gas-phase dissociation Hacnac → acnac + H, parent molecule: 4-methylamino-3-penten-2-one, acnac: the neutral radical of the 4-methylamino-3-penten-2-onato ligand | ωB97M-V//ωB97X-D3(BJ) (remark: not checked against measurements) | dissociation energy at 0 K: 4.07 eV
the reaction CH3Cl* → CH3* + Cl* on Mo/N-terminated β-Mo2N(001) | harmonic transition-state theory on optB88-vdW//rev-vdW-DF2 (remark: the same calculation in rev-vdW-DF2 missed its lab check on barriers) | log10(kf/s⁻¹) at 200 °C: 10.2 | log10(kf/s⁻¹) at 300 °C: 10.9 | log10(kf/s⁻¹) at 400 °C: 11.4 | log10 of the reverse rate coefficient in s⁻¹ per surface site at 300 °C, for unit coverages of the reacting species: -5.3 | log10 of the reactive sticking coefficient at 300 °C: 0.0
Ir(111) with one fcc-bound O atom per four top-layer Ir atoms (2×2 periodicity), F atom (in C4F5; bonded to C; F-C 1.37 Å; one of 4 alike) of reacted hexafluorobutadiene (split into F (on Ir) and C4F5 (on Ir and O)), coverage 0.98 per nm² | RPBE ΔSCF on r2SCAN+rVV10 geometries (remark: its lab check passed, but had no case like this; other products may be lower) | F 1s binding energy (referenced to the Fermi level, calibrated to one measured line): 685.18 eV
Ru (P63/mmc), C-C pair (interstitial C), 96-site supercell, 3.51 Å apart, sharing 1 host neighbour, each C beside 6 Ru | r2SCAN (remark: not checked against measurements; may not be converged with the cell's size) | pair binding energy (positive when binding is favorable): -0.078 eV
3C-silicon carbide, Na_C, charge +3, Na relaxed off the site, no free-carrier scattering | HSE06 (partly with r2SCAN force constants) + T-matrix and Boltzmann transport (remark: the same calculation in r2SCAN missed its lab check on dopants that give free carriers; the defect's scattering is probably a little low; from a small supercell, whose images affect the defect strongly; rough, as an atom is too loosely held to be harmonic) | lattice thermal conductivity (LTC) with 1 × 10^17 defects/cm^3 at T = 300 K: 518 W m⁻¹ K⁻¹ | lattice thermal conductivity κL (300 K, 1e18 defects/cm³): 466 W m⁻¹ K⁻¹ | kL (300 K, defect conc. 1e19 cm⁻³): 343 W m⁻¹ K⁻¹ | lattice thermal conductivity at 300 K for a defect concentration of 1 × 10²⁰ cm⁻³: 126 W m⁻¹ K⁻¹
Cu2O(100) surface bearing 5.6 bridging OH groups per nm², representing the native oxide of copper, reaction O-H* + MoOCl4 → O-MoOCl3* + HCl, 1.43 nm² cell | HSE06-D3(BJ)//r2SCAN+rVV10 (remark: r2SCAN+rVV10 missed its lab check on barriers; a spin crossing wasn't calculated; its electronic state is in doubt) | saddle-point energy relative to the isolated reactants: -2.06 eV
an isolated pair of neutral Cu and W atoms, lowest electronic state found, relative to the separate atoms | scalar-relativistic CCSD(T) (remark: not checked against measurements) | interaction energy at a separation of 0.35 Å: 7597.5 eV | interaction energy at a separation of 0.7 Å: 736.9 eV | interaction energy at a separation of 0.8 Å: 413.2 eV | interaction energy at a separation of 0.9 Å: 241.8 eV
F in place of one Cu atom 4.1 Å below the Cu(111) surface | rev-vdW-DF2 (remark: this method missed its lab check on pure metals) | reaction energy for substituting F for Cu, consuming HF(g) and yielding ½ H2(g) and Cu(s): 1.81 eV
free-standing ZrO2 slab (parent phase: non-polar orthorhombic Pbcn, orientation: (100), cation layers: 5), indexed on a 5.0 × 5.6 × 5.2 Å cell, bare | one-shot HSE06 on r2SCAN+rVV10 orbitals and geometries (remark: not checked against measurements) | relative energy of the parent bulk polymorph, referenced to bulk monoclinic P21/c: 108.6 meV per cation
P21/c monoclinic phase of Hf0.5Zr0.5O2 with Lu dopants on 12.5% of cation sites and Ta co-dopants on 12.5%, stress-free, one quasi-random Hf12Zr12Lu4Ta4O64 cell | PBEsol (remark: not checked against measurements) | mean electronic dielectric constant: 5.17
germanium, N_Ge-O_i pair, at the measured lattice, charge +1, atom: N with 4 Ge at 2.04 to 2.16 Å, part of the defect | r2SCAN | net Bader charge on N in the ground state: -1.31 e
B-tantalum pentoxide, S_O, on the 4e site with 2 Ta neighbours at a mean 1.91 Å, with the pure elements as reservoirs | rev-vdW-DF2 with HSE06 band edges (remark: not checked against measurements) | defect formation energy E^f for a mid-gap Fermi level: 4.05 eV | q minimizing the formation energy E_f(q) at EF = Eg/2 above the VBM: 0.00 e
intermediate species in the vapor-phase oxidative addition Ir(CH2CHCH2)(CO)2 + H2 → IrH2(CH2CHCH2)(CO)2, singlet, with both the old and the new bonds | ωB97X-D3(BJ) | relative entropy at 298 K and 1 bar (vs. separated reactants): -110.3 J/(mol K) | sum of Hirshfeld charges on the atoms of the first reactant: -0.06 e
thermal ALD of Mo3Si on Si-terminated Mo3Si(110) using Mo(PF3)6, SiCl4 and H2 in sequence, doses: 10 Pa for 2 s then 100 Pa for 10 s then 100 Pa for 10 s, with 5 s purges | a mean-field microkinetic model on optB88-vdW//rev-vdW-DF2 (worse than guessing on published processes) (remark: this model missed its lab check; no growth of Mo3Si; that may be false, as this functional puts deposition too far uphill) | net growth per cycle (GPC) of Mo at 200 °C: 0.00 atoms/nm² | net growth per cycle (GPC) of Si at 200 °C: 0.00 atoms/nm² | net growth per cycle (GPC) of Mo at 300 °C: 0.00 atoms/nm² | net growth per cycle (GPC) of Si at 300 °C: 0.00 atoms/nm² | net growth per cycle (GPC) of Mo at 400 °C: 0.00 atoms/nm² | net growth per cycle (GPC) of Si at 400 °C: 0.00 atoms/nm²
thermal ALD of Mo on Mo(110) from Mo(N(CH3)2)4, then O2, then CH3OH, doses: 10 Pa for 2 s then 100 Pa for 10 s then 100 Pa for 10 s, with 5 s purges | a mean-field microkinetic model on rev-vdW-DF2 (worse than guessing on published processes) (remark: this model missed its lab check; the model has no sink for the precursor's carbon, so any that stays limits growth; saturation is unsure, as dense layers rebuild the surface; no growth of Mo, with solid MoO2 favoured; that may be false, as this functional puts deposition too far uphill) | net growth per cycle (GPC) of Mo at 100 °C: 0.00 atoms/nm² | net growth per cycle (GPC) of Mo at 200 °C: 0.00 atoms/nm² | net growth per cycle (GPC) of Mo at 300 °C: 0.00 atoms/nm²
amorphous InGaZnO4, O atom (neighbours Ga at 1.85 Å (which has 4 O), Zn at 1.87 Å (3 O), In at 2.27 Å (6 O), In at 2.39 Å (6 O); 3.02 Å from the defect) at an O vacancy (charge 0; the missing O was bonded to 2 Ga and 1 Zn; nearest metals Ga at 1.6 Å, Ga at 1.6 Å, Zn at 2.0 Å, Zn at 3.8 Å and In at 3.8 Å) | r2SCAN (remark: not checked against measurements; a learned potential made the glass; with the core hole its sign may differ) | ΔEB(O 1s, initial state) with respect to the pristine-film O average: 0.43 eV | initial-state O 1s core-level binding energy shift relative to the same atom in the defect-free structure: 0.19 eV
gas-phase reaction NbCl5 → NbCl4 + Cl | a collision-limit estimate on CCSD(T)//PBE0-D3(BJ) (remark: not checked against measurements) | log10 of the upper-bound first-order rate constant (s⁻¹) in the high-pressure limit at 200 °C: -12.7 | log10 of the upper-bound first-order rate constant (s⁻¹) in the high-pressure limit at 300 °C: -7.5 | log10 of the upper-bound first-order rate constant (s⁻¹) in the high-pressure limit at 400 °C: -3.8
SiO2/Si(001) interface, O atom (bonded to 2 Si at 1.62 to 1.63 Å with an angle of 131°; 3.3 Å from the defect's centre; 3.0 Å into the amorphous SiO2 from the interface) at a Si dangling bond (backed by three Si, a model of the Pb1 centre) with added SH (charge 0; 0.4 Å into the amorphous SiO2 from the interface) in a stack | PBEsol ΔSCF on HSE06 geometries (remark: atoms' shifts narrowly missed their lab check; one small model of the interface) | O 1s CLS vs. mean BE inside defect-free a-SiO2: -0.19 eV | O 1s initial-state shift with respect to the average binding energy in the interior of the amorphous SiO2 without the defect: 0.15 eV | screening contribution to the O 1s binding-energy shift with respect to the average inside the a-SiO2 without the defect: -0.34 eV
gaseous Nb(NH2)4, name: tetraamidoniobium | ωB97M-V without VV10//ωB97X-D3(BJ) | permanent electric dipole moment: 0.00 D
SiH4 adsorbed on hydroxylated monoclinic HfO2(-111), with 2.3 terminal OH and 2.3 bridging OH per nm², coverage 0.76 per nm², intact | rev-vdW-DF2//r2SCAN+rVV10 (remark: not checked against measurements) | ΔE_ads (negative means binding): -0.28 eV
clean α-Al2O3(0001), O atom (bonded to H and C) of intact adsorbed EtCOOH, coverage 0.73 per nm² | r2SCAN ΔSCF on r2SCAN+rVV10 geometries (remark: at best metastable, as a reacted form is lower) | O 1s CLS in the initial-state approximation, relative to the substrate peak: 4.40 eV
wurtzite GaN (P63mc), Li on Ga's site next to a vacancy of N, in its lowest form at each charge | HSE06 (remark: its two charges lie on unlike sites or axes; not checked against measurements) | defect level E(+1/-1) − Ev, hydrostatic strain with ΔV/V₀ = -1.5%: 1.200 eV | defect level E(+1/-1) − Ev, hydrostatic strain with ΔV/V₀ = +1.5%: 1.395 eV | (+1/-1) charge transition level above the VBM at -2% biaxial strain in the (001) plane: 0.983 eV | (+1/-1) charge transition level above the VBM at +2% biaxial strain in the (001) plane: 1.452 eV | (+1/-1) charge transition level above the VBM at -1% strain under uniaxial stress along [100], most favorable defect orientation: 1.212 eV | (+1/-1) charge transition level above the VBM at +1% strain under uniaxial stress along [100], most favorable defect orientation: 1.320 eV
CH2N* on Si-terminated HfSi(210) (cell axes b < c < a) | RPBE//rev-vdW-DF2 (remark: the same calculation in rev-vdW-DF2 missed its lab check) | formation energy E_f with respect to gaseous CH4, NH3 and H2: 1.40 eV
the gas-phase dissociative ionization e⁻ + Ta(O)H2 → TaH2⁺ + O + 2 e⁻ | CCSD(T)//ωB97X-D3(BJ) (remark: not checked against measurements; some of this molecule's thresholds have a large triples correction) | thermodynamic threshold (T = 0 K): 15.96 eV
individual Se atom on a suspended, defect-free hexagonal bilayer SiO2 membrane, where it lands | HSE06-D3(BJ) on r2SCAN+rVV10 geometries | total magnetic moment: 2 μB | calculated HOMO–LUMO gap at the Γ point in a periodic sheet of 84 atoms: 1.90 eV
zinc blende Al0.75Sc0.25N with compensating vacancies on 4.17% of the cation sites and compensating vacancies on 4.17% of the N sites, stress-free, one quasi-random Al34Sc12N46 cell | HSE06 on r2SCAN+rVV10 geometries (remark: not checked against measurements) | valence band top measured from that of the wurtzite phase, using anion alignment: 0.26 eV | ΔCBM vs. wurtzite, anion alignment: -0.58 eV
wurtzite AlN with La on 16.7% of the cation sites, (0001) film at +2% biaxial strain, one quasi-random Al40La8N48 cell | PBEsol (remark: the same calculation in HSE06 missed its lab check) | calculated energy gap (counting any defect levels): 2.24 eV
β-Si3N4 (P63/m), vacancy of Si, net spin 1 μB at charge -1 and 0 μB at charge -2 | HSE06 (remark: the carrier changes its orbital on the way; such barriers missed their lab check, and real ones can be far lower) | electron capture barrier Eb (classical, CCD, initial charge state q = -1): 2.28 eV | hole capture barrier from Marcus theory (initial charge state -2): 0.18 eV
Si(001)-(2×1)-H surface, one P atom located just below the surface reaction site, reaction H* + H* → H2(g) (recombinative desorption) at neighbouring atoms of two dimers in one row (Si-H and Si-H), 2.36 nm² cell | rev-vdW-DF2//r2SCAN+rVV10 (remark: r2SCAN+rVV10 missed its lab check on barriers) | activation energy: 1.55 eV | reverse reaction barrier relative to the adsorbed product state: 0.48 eV
amorphous In-Ga-Zn oxide (In:Ga:Zn = 1:2:1), O atom (bonded to 1 In, 1 Ga and 2 Zn; 2.68 Å from the defect) at an O vacancy (charge +2; the missing O was bonded to 1 In, 1 Ga and 1 Zn; nearest metals Zn at 2.1 Å, Ga at 2.7 Å, In at 2.9 Å, Zn at 3.4 Å and Ga at 3.5 Å) | HSE06 on r2SCAN geometries (remark: such values missed their lab check; a learned potential made the glass; includes a lasting rearrangement of the glass; the sign means little, as η is near 1) | ¹⁷O C_Q: -2.55 MHz
transition state in the aqueous cleavage of the Sn-O bond of Sn(OH)3-OSn(OH)3 (a cluster model of SnO2) by water, 1 further explicit water, in pure water, hydrolysis; at this point: Sn-O breaks | ωB97M-V/SMD//B3LYP-D4 | Wiberg bond order between the central Sn and the leaving O: 0.05 | IAO charge on the central Sn atom: 2.02 e | IAO-derived partial atomic charge on the O being displaced: -0.90 e
the reaction C2H5* → CH3CH* + H* on Si-terminated MnP-type RhSi(011) (axes b < a < c) | RPBE//rev-vdW-DF2 (remark: not checked against measurements) | ΔE of reaction with adsorbates at infinite separation: 0.85 eV